Computed values

With HSE06 hybrid DFT, we obtain for Si [C2/m] ((010) plane strained biaxially by +2.4%) a maximum first-shell bond length around silicon of 2.458 Å and a lattice strain perpendicular to the (010) planes of -0.993 %.